Relaxed structures from a DFT study of interstitial C at the 90° Shockley partial in C (Fd-3m)

They can include metastable forms and reference structures, such as a clean host or a free molecule. Learned potentials proposed many of the starting structures, and made any amorphous part.

The defect in the dipole's cell (C577, charge -1, net moment 1 μB), relaxed in r2SCAN:
577
Lattice="12.3639 -12.4029 0.0097 13.8274 12.4029 -0.0127 0 0 10.0687" pbc="T T T"
C 12.927 -10.568 0.019
C 14.337 -10.036 0.019
C 14.278 -8.492 0.012
C 11.363 -7.992 0.007
C 15.701 -7.959 0.008
C 11.34 -6.44 0.006
C 15.689 -6.433 0.006
C 12.798 -5.924 0.008
C 12.818 -4.38 0.007
C 14.283 -3.872 0.006
C 18.596 -3.917 0.002
C 9.896 -3.843 0.004
C 22.824 -2.413 0.028
C 9.958 -2.288 0.008
C 14.35 -2.33 0.007
C 2.362 -1.814 0.019
C 11.475 -1.79 0.008
C 15.818 -1.833 0.005
C 15.954 -0.283 0.011
C 24.094 -0.285 0.02
C 2.2 -0.246 0.038
C 11.625 -0.244 0.018
C 17.454 0.197 0.013
C 22.648 0.192 0.036
C 0.715 0.265 0.026
C 4.981 0.318 0.048
C 13.109 0.26 0.008
C 17.672 1.744 0.021
C 13.25 1.806 0.008
C 4.834 1.894 0.008
C 8.997 1.931 0.018
C 14.74 2.313 0.007
C 10.429 2.378 0.007
C 19.263 3.821 -0.006
C 10.485 3.903 0.004
C 14.815 3.859 0.004
C 11.933 4.397 0.003
C 16.301 4.364 0.003
C 11.955 5.928 0.004
C 16.319 5.921 0.001
C 7.638 5.953 -0.007
C 9.078 6.444 0.007
C 13.401 6.441 0.002
C 17.789 6.441 -0.002
C 9.073 7.958 0.012
C 13.384 7.983 0.003
C 17.768 8.008 -0.004
C 10.5 8.47 0.016
C 14.822 8.506 0.001
C 14.759 10.053 0.004
C 11.856 10.546 0.01
C 8.774 0.448 0.174
C 7.273 0.459 0.843
C 20.518 0.241 0.974
C 6.946 1.946 1.139
C 7.662 -3.815 1.231
C 7.673 -2.233 1.203
C 9.262 -1.74 1.249
C 20.18 1.771 1.172
C 21.621 2.324 1.235
C 8.326 2.477 1.248
C 21.543 3.866 1.247
C 5.482 4.463 1.229
C 10.757 -10.583 1.272
C 12.179 -10.049 1.274
C 12.11 -8.503 1.27
C 16.426 -8.467 1.261
C 9.169 -7.997 1.262
C 13.544 -7.981 1.269
C 9.142 -6.437 1.26
C 13.524 -6.441 1.267
C 17.842 -6.433 1.251
C 6.181 -5.941 1.262
C 10.608 -5.918 1.266
C 14.967 -5.928 1.265
C 19.287 -5.945 1.259
C 10.62 -4.362 1.266
C 14.985 -4.399 1.264
C 19.29 -4.439 1.265
C 6.17 -4.349 1.255
C 12.102 -3.859 1.267
C 16.431 -3.907 1.262
C 20.713 -3.922 1.287
C 16.484 -2.385 1.262
C 20.696 -2.383 1.305
C 3.132 -2.321 1.277
C 12.168 -2.314 1.27
C 17.919 -1.932 1.266
C 22.089 -1.872 1.292
C 4.591 -1.761 1.284
C 13.654 -1.81 1.267
C 18.034 -0.412 1.284
C 13.78 -0.263 1.268
C 21.961 -0.305 1.289
C 4.439 -0.198 1.345
C 9.514 -0.19 1.312
C 15.261 0.237 1.264
C 24.764 0.25 1.272
C 2.896 0.293 1.309
C 10.969 0.282 1.285
C 11.099 1.832 1.269
C 15.435 1.783 1.265
C 2.715 1.856 1.271
C 12.563 2.33 1.267
C 16.97 2.276 1.267
C 4.102 2.405 1.26
C 17.032 3.833 1.263
C 12.635 3.872 1.263
C 8.346 3.963 1.256
C 18.534 4.331 1.258
C 9.784 4.429 1.26
C 14.102 4.38 1.261
C 9.799 5.941 1.262
C 14.125 5.925 1.26
C 18.536 5.92 1.256
C 11.237 6.442 1.263
C 15.587 6.441 1.258
C 11.224 7.968 1.266
C 15.567 7.994 1.259
C 12.65 8.495 1.263
C 17.022 8.527 1.257
C 12.594 10.037 1.264
C 14.007 10.568 1.263
C 13.867 12.141 1.267
C 19.383 -0.134 1.717
C 7.37 -0.158 2.317
C 6.205 2.472 2.435
C 12.93 -10.567 2.537
C 14.339 -10.034 2.537
C 9.922 -8.513 2.527
C 14.277 -8.494 2.53
C 11.368 -7.988 2.529
C 15.7 -7.968 2.525
C 6.924 -6.463 2.52
C 11.342 -6.438 2.526
C 15.684 -6.445 2.524
C 8.396 -5.921 2.517
C 12.798 -5.925 2.526
C 17.12 -5.942 2.517
C 12.817 -4.382 2.526
C 17.129 -4.437 2.523
C 8.397 -4.339 2.51
C 18.568 -3.973 2.526
C 14.279 -3.878 2.525
C 5.434 -3.82 2.52
C 9.891 -3.835 2.525
C 18.569 -2.5 2.544
C 22.82 -2.389 2.533
C 9.942 -2.278 2.531
C 14.343 -2.338 2.525
C 5.392 -2.22 2.514
C 2.355 -1.816 2.532
C 11.467 -1.786 2.534
C 15.801 -1.849 2.524
C 7.02 -1.699 2.45
C 15.914 -0.299 2.523
C 24.085 -0.277 2.525
C 2.195 -0.245 2.545
C 17.364 0.148 2.513
C 22.599 0.233 2.521
C 0.721 0.266 2.533
C 13.104 0.26 2.538
C 17.673 1.7 2.514
C 13.25 1.806 2.526
C 22.385 1.798 2.517
C 4.809 1.944 2.527
C 8.965 1.88 2.516
C 19.341 2.158 2.503
C 14.741 2.312 2.521
C 23.823 2.34 2.518
C 10.414 2.355 2.524
C 19.292 3.787 2.511
C 10.477 3.892 2.519
C 14.817 3.859 2.518
C 6.202 3.969 2.471
C 11.929 4.39 2.52
C 16.306 4.364 2.515
C 20.775 4.353 2.51
C 7.632 4.459 2.505
C 11.953 5.924 2.519
C 16.323 5.924 2.514
C 7.638 5.96 2.513
C 9.08 6.448 2.517
C 13.4 6.439 2.518
C 17.799 6.447 2.511
C 9.075 7.96 2.526
C 13.383 7.981 2.518
C 17.78 8.025 2.511
C 10.498 8.48 2.521
C 14.821 8.505 2.517
C 14.757 10.051 2.519
C 11.856 10.554 2.521
C 11.615 -0.243 2.55
C 8.821 0.318 2.554
C 19.949 -1.973 2.665
C 5.03 0.447 2.7
C 19.556 -0.52 3.074
C 6.52 0.455 3.377
C 18.09 -0.481 3.681
C 6.849 1.934 3.671
C 10.756 -10.584 3.796
C 12.179 -10.051 3.796
C 12.109 -8.505 3.791
C 16.423 -8.464 3.789
C 9.164 -8.007 3.786
C 13.544 -7.983 3.79
C 9.138 -6.443 3.78
C 13.522 -6.443 3.787
C 17.842 -6.44 3.774
C 19.285 -5.951 3.784
C 6.181 -5.943 3.777
C 10.606 -5.922 3.784
C 14.965 -5.931 3.785
C 19.291 -4.453 3.792
C 6.17 -4.353 3.775
C 10.62 -4.365 3.783
C 14.982 -4.403 3.785
C 20.731 -3.971 3.807
C 12.102 -3.861 3.785
C 16.425 -3.914 3.784
C 7.658 -3.816 3.768
C 20.723 -2.477 3.837
C 16.468 -2.396 3.789
C 3.122 -2.33 3.782
C 12.171 -2.316 3.787
C 7.666 -2.23 3.751
C 17.89 -1.961 3.784
C 22.098 -1.895 3.783
C 4.559 -1.762 3.78
C 13.657 -1.81 3.786
C 9.223 -1.741 3.81
C 13.788 -0.263 3.79
C 21.973 -0.318 3.754
C 4.289 -0.191 3.844
C 15.266 0.236 3.78
C 24.764 0.249 3.783
C 2.844 0.287 3.813
C 10.919 0.289 3.821
C 20.149 1.706 3.809
C 11.089 1.832 3.788
C 15.438 1.782 3.774
C 2.709 1.859 3.791
C 12.56 2.328 3.782
C 16.973 2.274 3.762
C 21.602 2.294 3.784
C 4.1 2.42 3.789
C 8.29 2.396 3.758
C 17.032 3.832 3.765
C 21.532 3.849 3.775
C 8.329 3.926 3.764
C 12.634 3.871 3.778
C 18.535 4.33 3.763
C 9.775 4.41 3.773
C 14.102 4.379 3.775
C 5.484 4.455 3.752
C 9.794 5.929 3.774
C 14.125 5.924 3.775
C 18.536 5.919 3.764
C 11.235 6.436 3.774
C 15.586 6.44 3.773
C 11.224 7.964 3.775
C 15.565 7.992 3.773
C 12.651 8.493 3.776
C 17.017 8.523 3.77
C 12.596 10.036 3.777
C 14.01 10.568 3.778
C 13.874 12.14 3.779
C 9.367 -0.194 3.859
C 20.509 0.163 3.955
C 6.428 -0.177 4.831
C 9.91 -8.527 5.049
C 14.277 -8.493 5.05
C 11.361 -7.994 5.049
C 15.7 -7.961 5.045
C 6.919 -6.467 5.039
C 11.338 -6.442 5.045
C 15.687 -6.436 5.043
C 8.393 -5.93 5.035
C 12.797 -5.926 5.046
C 17.128 -5.93 5.037
C 8.399 -4.351 5.026
C 12.816 -4.381 5.045
C 17.144 -4.413 5.043
C 14.281 -3.874 5.045
C 5.401 -3.849 5.034
C 9.895 -3.844 5.04
C 22.832 -2.42 5.039
C 5.343 -2.293 5.027
C 9.958 -2.289 5.044
C 14.348 -2.331 5.046
C 11.474 -1.79 5.044
C 15.815 -1.837 5.041
C 6.796 -1.724 4.962
C 15.972 -0.29 5.015
C 24.091 -0.288 5.034
C 17.501 0.182 4.988
C 22.641 0.184 5.01
C 13.11 0.26 5.044
C 17.683 1.733 4.997
C 13.251 1.806 5.039
C 22.371 1.754 5.045
C 4.834 1.893 5.043
C 19.255 2.229 5.019
C 14.741 2.313 5.032
C 23.809 2.325 5.046
C 10.429 2.378 5.04
C 6.207 2.451 4.968
C 19.264 3.81 5.019
C 10.486 3.902 5.036
C 14.816 3.858 5.031
C 6.198 3.956 5.001
C 20.755 4.346 5.027
C 7.631 4.445 5.022
C 11.933 4.396 5.035
C 16.302 4.363 5.026
C 7.639 5.946 5.029
C 11.956 5.927 5.035
C 16.319 5.92 5.028
C 9.084 6.429 5.036
C 13.401 6.441 5.034
C 17.789 6.441 5.025
C 9.082 7.929 5.044
C 13.384 7.982 5.035
C 17.768 8.008 5.026
C 10.506 8.46 5.03
C 14.823 8.505 5.034
C 14.759 10.052 5.038
C 11.86 10.542 5.033
C 12.926 -10.569 5.059
C 14.337 -10.037 5.057
C 18.591 -3.931 5.051
C 18.627 -2.409 5.058
C 20.079 -1.953 5.109
C 2.362 -1.814 5.054
C 2.199 -0.246 5.076
C 11.625 -0.244 5.056
C 0.713 0.264 5.065
C 4.981 0.317 5.083
C 8.997 1.93 5.052
C 8.774 0.448 5.209
C 20.393 -0.46 5.321
C 7.273 0.459 5.877
C 7.673 -2.233 6.238
C 21.9 -0.454 6.169
C 6.946 1.945 6.173
C 10.74 -10.596 6.316
C 12.171 -10.056 6.315
C 12.104 -8.509 6.308
C 16.425 -8.469 6.297
C 9.141 -8.036 6.303
C 13.542 -7.983 6.307
C 9.125 -6.456 6.298
C 13.524 -6.44 6.304
C 17.842 -6.437 6.289
C 19.283 -5.954 6.298
C 6.177 -5.941 6.295
C 10.599 -5.93 6.303
C 14.97 -5.923 6.302
C 19.292 -4.453 6.306
C 10.616 -4.368 6.302
C 14.992 -4.388 6.302
C 6.169 -4.349 6.29
C 20.731 -3.988 6.318
C 12.1 -3.861 6.304
C 16.445 -3.888 6.3
C 7.66 -3.815 6.266
C 20.736 -2.508 6.334
C 3.131 -2.322 6.311
C 12.169 -2.314 6.306
C 16.508 -2.349 6.3
C 17.961 -1.867 6.302
C 22.123 -1.949 6.295
C 4.59 -1.762 6.318
C 13.659 -1.807 6.304
C 9.261 -1.74 6.285
C 13.795 -0.262 6.3
C 18.105 -0.312 6.271
C 9.514 -0.189 6.347
C 19.566 0.145 6.336
C 15.293 0.244 6.287
C 24.728 0.239 6.31
C 2.894 0.292 6.345
C 10.97 0.283 6.32
C 19.891 1.697 6.3
C 11.1 1.833 6.304
C 15.44 1.788 6.285
C 2.714 1.855 6.307
C 21.515 2.199 6.295
C 12.565 2.33 6.3
C 16.958 2.284 6.275
C 4.101 2.404 6.296
C 8.326 2.476 6.282
C 17.023 3.841 6.28
C 21.486 3.806 6.288
C 12.636 3.873 6.296
C 8.347 3.96 6.291
C 9.787 4.423 6.294
C 14.103 4.38 6.293
C 18.519 4.35 6.28
C 5.481 4.46 6.266
C 9.803 5.93 6.295
C 14.125 5.925 6.293
C 18.528 5.926 6.281
C 11.239 6.438 6.294
C 15.586 6.44 6.29
C 11.229 7.962 6.294
C 15.566 7.994 6.292
C 12.652 8.492 6.294
C 17.021 8.526 6.29
C 12.595 10.033 6.295
C 14.004 10.566 6.296
C 13.852 12.136 6.304
C 4.438 -0.199 6.381
C 7.37 -0.158 7.351
C 8.393 -4.342 7.543
C 5.391 -2.221 7.549
C 7.019 -1.698 7.485
C 20.067 -0.459 7.534
C 17.436 0.223 7.545
C 22.29 1.714 7.549
C 17.636 1.766 7.546
C 19.188 2.271 7.538
C 6.206 2.471 7.47
C 19.239 3.829 7.541
C 6.202 3.967 7.506
C 20.74 4.337 7.543
C 16.301 4.366 7.548
C 7.632 4.455 7.541
C 16.32 5.925 7.548
C 7.639 5.953 7.55
C 17.794 6.451 7.545
C 17.778 8.026 7.545
C 12.927 -10.569 7.571
C 14.338 -10.035 7.571
C 9.893 -8.546 7.561
C 14.278 -8.493 7.564
C 11.354 -8.004 7.562
C 15.702 -7.965 7.56
C 6.914 -6.47 7.553
C 11.334 -6.448 7.56
C 15.689 -6.437 7.558
C 8.387 -5.93 7.551
C 12.796 -5.927 7.561
C 17.126 -5.93 7.552
C 12.818 -4.381 7.56
C 17.144 -4.413 7.556
C 14.286 -3.869 7.559
C 18.581 -3.933 7.56
C 5.432 -3.819 7.554
C 9.888 -3.838 7.559
C 18.625 -2.421 7.56
C 22.838 -2.417 7.566
C 9.941 -2.279 7.565
C 14.356 -2.326 7.56
C 20.046 -1.938 7.565
C 2.353 -1.818 7.567
C 11.468 -1.786 7.568
C 15.827 -1.821 7.557
C 15.96 -0.273 7.552
C 24.034 -0.302 7.563
C 2.19 -0.247 7.579
C 11.619 -0.242 7.583
C 22.415 0.155 7.555
C 0.71 0.263 7.568
C 8.821 0.318 7.588
C 13.115 0.262 7.57
C 13.255 1.807 7.559
C 4.809 1.942 7.562
C 8.965 1.879 7.551
C 14.745 2.313 7.553
C 23.778 2.296 7.552
C 10.415 2.355 7.559
C 10.478 3.892 7.555
C 14.816 3.86 7.551
C 11.93 4.39 7.555
C 11.953 5.925 7.555
C 9.086 6.429 7.555
C 13.4 6.439 7.553
C 9.085 7.926 7.559
C 13.382 7.98 7.554
C 10.506 8.461 7.556
C 14.82 8.503 7.552
C 14.754 10.05 7.553
C 11.856 10.543 7.555
C 5.03 0.446 7.734
C 6.52 0.454 8.411
C 19.568 0.159 8.728
C 6.849 1.934 8.705
C 10.744 -10.595 8.819
C 12.173 -10.056 8.823
C 12.106 -8.508 8.82
C 16.424 -8.463 8.822
C 9.143 -8.033 8.813
C 13.543 -7.982 8.821
C 9.126 -6.455 8.81
C 13.525 -6.439 8.819
C 17.844 -6.437 8.805
C 6.177 -5.94 8.811
C 10.601 -5.929 8.815
C 14.971 -5.922 8.816
C 19.283 -5.947 8.814
C 6.168 -4.352 8.809
C 10.617 -4.369 8.815
C 14.994 -4.387 8.817
C 19.292 -4.445 8.817
C 20.729 -3.976 8.818
C 12.102 -3.862 8.817
C 16.446 -3.884 8.814
C 7.656 -3.816 8.801
C 20.737 -2.497 8.812
C 3.121 -2.331 8.817
C 12.173 -2.315 8.82
C 16.509 -2.346 8.815
C 7.665 -2.23 8.785
C 17.962 -1.86 8.812
C 22.125 -1.947 8.835
C 4.558 -1.763 8.814
C 13.663 -1.807 8.817
C 9.223 -1.741 8.843
C 13.798 -0.26 8.822
C 18.1 -0.306 8.818
C 15.284 0.245 8.817
C 24.734 0.24 8.815
C 2.844 0.286 8.845
C 19.89 1.709 8.773
C 11.091 1.832 8.823
C 15.438 1.79 8.819
C 2.709 1.859 8.823
C 21.518 2.206 8.796
C 12.563 2.328 8.817
C 16.956 2.291 8.818
C 4.101 2.42 8.822
C 8.291 2.396 8.793
C 17.021 3.844 8.813
C 21.488 3.81 8.801
C 8.329 3.925 8.8
C 12.635 3.872 8.814
C 9.776 4.41 8.812
C 14.102 4.379 8.812
C 18.518 4.356 8.806
C 5.484 4.457 8.785
C 9.794 5.929 8.815
C 14.125 5.924 8.811
C 18.528 5.928 8.805
C 11.235 6.436 8.815
C 15.585 6.439 8.809
C 11.224 7.964 8.817
C 15.565 7.991 8.809
C 12.65 8.492 8.815
C 17.016 8.522 8.806
C 12.593 10.034 8.816
C 14.006 10.567 8.814
C 13.861 12.136 8.813
C 21.902 -0.448 8.948
C 4.288 -0.192 8.877
C 9.368 -0.194 8.892
C 10.921 0.289 8.854
C 20.433 -0.425 9.719
C 6.428 -0.177 9.865
C 20.08 -1.91 10.042
C 6.796 -1.724 9.996
C 6.207 2.453 10.002
C 6.198 3.959 10.034
C 9.914 -8.522 10.072
C 6.92 -6.463 10.068
C 8.394 -5.927 10.066
C 17.13 -5.925 10.066
C 17.148 -4.405 10.07
C 8.4 -4.349 10.058
C 5.402 -3.849 10.069
C 18.635 -2.386 10.066
C 5.343 -2.293 10.062
C 22.38 1.765 10.053
C 19.259 2.253 10.053
C 23.814 2.33 10.055
C 7.631 4.449 10.055
C 20.758 4.354 10.059
